Simulation summary

compound	symmetry	system	functional	remark	result
(101) surface of α-cristobalite SiO₂ with 4.9 Q³ silanols/nm²	-	band of the umbrella of CH3 bonded to Si (3 modes per cell) at the reacting site before the step O-SiMe3* + AlMe2(OiPr) → O-AlMe(OiPr)* + SiMe4 (earlier: SiMe3(NMe2) binds at O-H and loses NMe2 as HNMe2), computational cell 1.6 nm² in area	r²SCAN+rVV10	such values missed their lab check in r2SCAN+rVV10	harmonic wavenumber (intensity-weighted mean) 1272 cm-1; harmonic wavenumber with D in place of H 1013 cm-1
4H-SiC	-	boron-boron pair (BSi–BSi), 4H polytype, charge 0, C1 symmetry, local vibrational mode: the 3rd highest of 4, mostly of atoms other than the defect's B and B, in a phonon gap	HSE06 at r²SCAN's lattice	its lab check passed, but had no case like this	harmonic wavenumber 705 cm-1
clean Ru(0001)	-	band of the skeletal bend at CH bonded to two C and two Ru (mixed with the skeletal bend at CH bonded to two C and Ru; Ru-C stretch of CH bonded to two C and Ru; one mode per cell) at the reacting site after the step RuCp2 → Ru(C5H5)* + C5H5*, computational cell 1.0 nm² in area	PBEsol	such values missed their lab check in r2SCAN+rVV10; the product may have lower forms	harmonic wavenumber 594 cm-1
aminated monoclinic HfO₂(001) with 3.8 bridging NH₂ and 3.8 bridging OH per nm²	-	band of the bend of NH bonded to two Hf and Si (the higher in wavenumber of 2 such; one mode per cell) at the reacting site after the step N-H* + SiMe3(NMe2) → N-SiMe3* + HNMe2, computational cell 1.1 nm² in area	r²SCAN+rVV10	such values missed their lab check in r2SCAN+rVV10; the product may have lower forms	harmonic wavenumber 1133 cm-1
β-Si₃N₄(0001) surface terminated with 6.0 NH₂ and 6.0 NH per nm²	-	band of the twist of NH2 bonded to Hf and Si (mixed with the wag of NH2 bonded to Hf and Si; the higher in wavenumber of 2 such; one mode per cell) at the reacting site before the step N-HfCl(NH2)2* + NH3 → N-Hf(NH2)3* + HCl (earlier: HfCl4 binds at N-H and loses Cl as HCl, then NH3 replaces the grafted group's Cl with NH2, releasing HCl (twice)), computational cell 1.5 nm² in area	rev-vdW-DF2	such values missed their lab check in r2SCAN+rVV10	harmonic wavenumber 1040 cm-1
wurtzite GaN	P63mc	Be on Ga's site next to interstitial Be, charge +1, Cs symmetry, local vibrational mode: the 9th highest of 10, in a phonon gap	r2SCAN	its lab check passed, but had no case like this	harmonic wavenumber 419 cm-1
CuAu-I ordered In₀.₅Ga₀.₅As	-	carbon-hydrogen pair (C(As)–Hᵢ), In and Ga in alternate (001) planes (the real alloy is mostly random), charge 0, Cs symmetry, local vibrational mode: the highest of 6, mainly a stretch of C-H	r2SCAN	the structure may be metastable in r2SCAN	harmonic wavenumber 2855 cm-1; harmonic wavenumber (64-site cell, one k-point) 2882 cm-1; harmonic wavenumber (D in place of the defect's H) 2095 cm-1; harmonic wavenumber (¹³C in place of ¹²C at the defect's C) 2847 cm-1
amorphous InGaZnO₄ slab bearing 6.9 OH per square nanometer of surface	-	band of the O-H stretch of OH bonded to Ga (one mode per cell) at the reacting site before the step O-H* + O-Si(SiCl3)Cl2* → (O)2Si(SiCl3)Cl* + HCl (earlier: Si2Cl6 binds at O-H and loses Cl as HCl; SiCl3 = trichlorosilyl), computational cell 1.2 nm² in area	rev-vdW-DF2	such values missed their lab check in r2SCAN+rVV10; one small patch, and a learned potential made the glass	harmonic wavenumber 3660 cm-1